First-principles data

CoNiAu2Cu2In2 (space group P-4m2), 1 + 1 superlattice
functional: r2SCAN
remark: not the ground state
net magnetic moment: 0.22 μB/atom